| compound | space group | system | functional | remark | E_f [eV] |
|---|---|---|---|---|---|
| CaPtP | P-3m1 | neutral Ca vacancy, 54-atom cell, from the pure elements | PET-OMat-S (machine-learned potential) | - | 3.86 |
| In5GaAs6 (indium gallium arsenide) | P3m1 | neutral In-site vacancy (V_In) (site 4 of 5), vs. pure elements, 36 atoms/cell | vdW-DF2 | doubtful: it includes the strain energy of another functional's geometry | 1.29 |